Computed values

Q: What does r²SCAN+rVV10 give for the (001) Tl2CeP2S7 surface (P21/c) (TlS termination above P, from the bulk band edges)?
A: The ionization energy is 4.89 eV.

Q: What does HSE06 give for the (001) surface of LaSeCl (Pnma) (ending in Cl over La, from the bulk band edges)?
A: The ionization energy is 5.73 eV.